Calculated properties

rev-vdW-DF2 predicts that the reaction CNH* → NH* + C* on Al/Ru-terminated RuAl(110) (remark: not checked against measurements) has a reaction energy (each species adsorbed separately) of -0.60 eV.

optB88-vdW//rev-vdW-DF2 predicts that the reaction Hf(MeCp)(NH2)* → Hf(NH2)* + (MeCp)* on Hf/N-terminated HfN(100) (remark: this method puts whole depositions too far uphill) has a reaction energy (each species adsorbed separately) of 1.25 eV.

RPBE//r2SCAN+rVV10 predicts that the etch step (*Ge)(*Si)(*SiF)GeF + H(g) → (*Si)(*SiF)GeHF + *Ge• (H• breaking the Ge-Ge back bond) on Si0.5Ge0.5(100)-(2×1):F (one F per dimer atom) (at a site with one Ge that starts bonded to F at 1.75, Si at 2.40, Si at 2.47 and Ge at 2.43 Å, whose 2.43 Å bond breaks, 1.22 nm² cell) (remark: not checked against measurements; one random arrangement of the alloy) has a reaction energy (from the separated reactants to the product) of -0.96 eV and a reaction energy (from the separated reactants to the product, at the best site found) of -1.03 eV.

RPBE//rev-vdW-DF2 predicts that the reaction AlHBr2* → AlBr2* + H* on Al-terminated D023-ZrAl3(110) (remark: this method puts whole depositions too far uphill) has a reaction energy (each species adsorbed separately) of 0.12 eV.

rev-vdW-DF2 gives the reaction Al(N(CH3)2)(dmap)* → Al(dmap)* + N(CH3)2* on Al-terminated NiAl(100) (dmap: 1-dimethylamino-2-propoxide) (remark: this method puts whole depositions too far uphill) a reaction energy (each species adsorbed separately) of -0.09 eV.

r2SCAN+rVV10//rev-vdW-DF2 predicts that the reaction Mo(CH2CHCH2)Cp(CO)2* → Mo(cyclo[CCHCHCHCH])(CH2CHCH2)(CO)2* + H* on Mo(111) (remark: this method puts whole depositions too far uphill) has a reaction energy (each species adsorbed separately) of -0.14 eV.

rev-vdW-DF2 on r2SCAN+rVV10 geometries predicts that the reaction La-O + H2 → La-H + H-O of one molecule with one La-O bond in La2Si2O7 glass (mean over 3 typical bonds) (remark: the same calculation in r2SCAN+rVV10 missed its lab check on reaction energies; a learned potential made the glass; the search is unsure in glasses with a metal; many such bonds gave no path; at some sites the attacked bond doesn't fully break) has a reaction energy (from the free gas and the empty glass, negative if favourable) of 1.71 eV.

HSE06-D3(BJ)//r2SCAN+rVV10 with a ωB97M-V cluster correction predicts that the reaction SiH2CH3* + H* → SiH2* + CH4(g) (elimination from an adsorbed fragment; the group's CH3 leaves with the other site's H) at neighbouring atoms of two dimers in one row (Ge-SiH2CH3 and Ge-H) on otherwise H-covered Ge(001)-2×1 (2.56 nm² cell) (remark: not checked against measurements; a state with two lone dangling bonds may have a lower, spin-polarized form; other bonds change too; the path's product lies well above the lowest) has a reaction energy (to the adsorbed products, before desorption) of 1.42 eV.